DFT results

K2Y2Si2SeS7 in P1 by HSE → ΔH_mix relative to KYSiS4 (P21) and KYSiSe4 (P21) 2.988 meV/atom